- ScTi₂N₂ (space group #12), spin-orbit: if heavy: anisotropic Eliashberg theory in r²SCAN superconducting temperature by anisotropic Eliashberg theory in r2SCAN, with any correction for spin-orbit coupling 0.9 K
- In6WO12 (space group R-3): r²SCAN's bands fitted to HSE06's (with spin-orbit coupling) band gap of the bands used, in HSE06 with spin-orbit coupling 3.69 eV
- CaAg₂O₄ (space group #88): r2SCAN volume 12.7 Å³/atom
- Nb₃B₂(301) (space group #127): r2SCAN work function 3.96 eV [lab value: Nb3B2 (P4/mbm): work function = 3.37 eV (298 K)]
- Li₂BeSiS₄ (space group #7): r²SCAN+rVV10 volume 17.7 Å³/atom
- Cu₂SnSe₂S (space group #9): r2SCAN formation energy -0.37 eV/atom
- gamma-Y2Si2O7 (space group P21/c): r2SCAN static dielectric constant 9.2
- Cs₂Gd₄Cu₄S₉ (space group #12): harmonic phonons (r²SCAN, with PBEsol's Born charges) lowest optical phonon at Γ (negative if imaginary) by r2SCAN 2 cm⁻¹, highest phonon at Γ without the LO shift by r2SCAN 321 cm⁻¹, lowest phonon among the waves that double the cell (negative if imaginary) by r2SCAN -6 cm⁻¹, top of the phonon spectrum by r2SCAN 326 cm⁻¹